Compound  Case  Functional  Remark  Quadrupole coupling C_Q of ¹⁷O [MHz]  Field-gradient asymmetry η
amorphous oxide of In and Ga in the atomic ratio 1:5  O atom (bonded to 2 Ga; 3.11 Å from the defect) at interstitial H (charge -1; as a hydroxyl; nearest metals Ga at 2.6 Å, In at 2.7 Å, Ga at 2.8 Å, Ga at 3.1 Å and Ga at 3.2 Å)  r²SCAN  such values missed their lab check; a learned potential made the glass; metals trap two of the electrons, and in HSE06 such forms are almost never as stable as charge +1; includes a lasting rearrangement of the glass  -7.32  0.27
amorphous Ga₂O₃  O atom (neighbours Ga at 1.85 Å (which has 5 O), Ga at 1.89 Å (4 O), Ga at 1.90 Å (5 O); 2.39 Å from the defect) at an O vacancy (charge +2; the missing O was bonded to 4 Ga; nearest metals Ga at 2.0 Å, Ga at 2.1 Å, Ga at 2.5 Å, Ga at 2.7 Å and Ga at 3.1 Å)  LAK on r2SCAN geometries  such values missed their lab check; a learned potential made the glass  5.33  0.09